Calculated properties

## potassium pentaselenide in P212121
DFT-PBE results
remark: doubtful: the k-points may have missed a band edge, or a crossing of bands
electron effective mass: 0.92 electron masses

## titanium dioxide in P3221, (11-20) plane strained biaxially by +2.4%, remaining dimensions unchanged
GFN1-xTB (tight binding) results
remark: doubtful
electron effective mass: 2.15 electron masses
observed: unstrained TiO2 (anatase, I41/amd): electron mass 1 m_e (approximate)

## In6P5As in Cm
DFT-r2SCAN results
electron effective mass: 0.06 electron masses

## BiSb5Se3Te6, sheet
revPBE+D3(BJ) results
electron effective mass: 0.10 electron masses